First-principles data

Calculations on P(O) (site 1 of 4) in K3V5O14 (potassium pentavanadate) (No. 157) (1/28 substitution) with r2SCAN meta-GGA yield a net spin magnetization integrated over the cell of 1 μ_B and a highest spin moment of any atom of 0.491 μ_B.
With HSE06 hybrid DFT, we obtain for Fe2ZnAl (No. 123) a density of electronic states g(E) within roughly 0.4 eV on either side of the Fermi level of 0.322 states/eV per atom, a spin polarization P close to the Fermi level of -35.11 % and a highest spin moment of any atom of 3.035 μ_B.
With DFT-LDA, we obtain for Pt3Ag2 (I4/mmm) a density of electronic states g(E) within roughly 0.2 eV on either side of the Fermi level of 1.132 states/eV per atom.
Calculations on Si(Ga) (site 2 of 3) in Ga3Al3B2P8 (No. 160) (11.1% Si substitution) with r2SCAN+D3(BJ) yield a calculated max. energy gap near EF of 0.920 eV and a calculated highest occupied to lowest unoccupied eigenvalue gap of 0.000 eV.
With GGA-PBEsol, we obtain for Ni(Cu) in Ba2Cu2Cd2S5 (No. 12) (1/6 substitution) a net spin magnetization integrated over the cell of 1 μ_B and a highest spin moment of any atom of 0.598 μ_B.
With HSE06 hybrid DFT, we obtain for Ge(In) in ordered In0.25Ga0.75N (No. 160) (1/4 substitution) (remark: doubtful: it includes the strain energy of another functional's geometry) a ΔE_sub of 0.00 eV.
With HSE06+D3, we obtain for an atomically thin sheet of CdI2-type silicon disulfide (3L) an ionisation energy of 7.02 eV.
Calculations on a vanadium atom occupying a zinc lattice site in ordered Hg0.6Zn0.4Te (No. 8) (1/6 substitution) with DFT-LDA (remark: doubtful: it includes the strain energy of another functional's geometry) yield a ΔE_sub of 1.62 eV.
Calculations on Mn8BeSn15 (No. 44) with HSE03 yield a density of electronic states g(E) within roughly 0.4 eV on either side of the Fermi level of 0.471 states/eV per atom, a spin polarization P close to the Fermi level of -36.36 % and a highest spin moment of any atom of 3.695 μ_B.
With HSE06 hybrid DFT, we obtain for La2Zn3AlGe4 (No. 115) (remark: doubtful) a density of electronic states g(E) within roughly 0.4 eV on either side of the Fermi level of 0.292 states/eV per atom.
With MACE-MPA-0 (machine-learned potential), we obtain for MoCo3Si5 (No. 156) a ΔEf of -0.36 eV per atom.
Calculations on N(S) (site 2 of 4) in MnSb2S4 (No. 2) (1/16 substitution) with PBEsol+DMFT (remark: not the ground state) yield a largest long-lived d-shell local moment in the paramagnetic state of 4.775 μ_B and a largest equal-time local magnetic moment of any d shell of 4.799 μ_B.